Computed values

According to rev-vdW-DF2, H2O* → OH* + H* on acac-precovered Ru(10-15) (1.8 acac/nm²) (1.69 nm² cell, acac: acetylacetonate) (remark: this method missed its lab check on clean surfaces' barriers; any barrier to entering the layer is left out) has a transition-state energy relative to the gas-phase reactant of -0.15 eV.